Simulation summary

compound & symmetry & case & functional & result \\
\hline
YTaN$_{2}$O & Pnma & (100) slab, 5.7 Å film & DFT-HSE06 & ionization potential 5.30 eV \\
CaLaRh4In2 & P-6m2 & (11-20) surface, 6.8 Å film & DFT-r2SCAN & density of states within about 0.2 eV of the Fermi energy 0.912 states/eV per atom \\
Cu4In3AlO8 & C2/m & neutral O interstitial, 32-atom cell & DFT-PBEsol & calculated maximum bandgap in the neighbourhood of the Fermi energy 0.246 eV; calculated energy of the lowest unoccupied state relative to the highest occupied state 0.246 eV \\
LaGa$_{2}$Al$_{4}$ & Cmmm & - & DFT-PBEsol & ΔH$_{f}$ -0.30 eV per atom \\
MgGa$_{6}$Al & P4/mmm & - & MS0 & density of states within about 0.4 eV of the Fermi energy 0.358 states/eV per atom \\
SrMgCu$_{2}$Zn$_{2}$ & P-3m1 & (11-20) slab, 4.3 Å film & DFT-PBEsol & surface energy 1.01 J/m^2 \\
La$_{2}$Zn$_{2}$In & P4/mbm & neutral interstitial La, 30-atom cell, from the pure elements & PET-OMat-S (machine-learned potential) & E$_{f}$ 1.46 eV \\
CaMgSi$_{2}$P$_{4}$ & I-4 & (100) slab, 6.3 Å film & DFT-PBEsol & EA 5.30 eV \\
AuIn$_{4}$Sb & R-3m & - & DFT-HSE06 & density of states within about 0.2 eV of the Fermi energy 0.357 states/eV per atom \\
Ir2Ni & I4/mmm & (001) surface, 10.8 Å film & DFT-r2SCAN & calculated bandgap 0.00 eV \\
SrBiO3 & - & (11-20) film, about 12 Å thick (on the ordered crystal's own axes), with Se for the outermost O & DFT-HSE06 & ionization potential 6.61 eV \\
In$_{4}$AlP$_{2}$As$_{3}$ & Cm & (010) slab, 4.2 Å film & DFT-PBEsol & surface energy 0.54 J/m^2 \\